Calculated properties

| Crystal | Symmetry | Functional | abs(CQ) for Al [MHz] | Highest ν_NQR(Al) [MHz] |
|---|---|---|---|---|
| Ti₂CoIr₂AgAl₂ | No. 115 | DFT (r2SCAN) | 0.353 | 0.095 |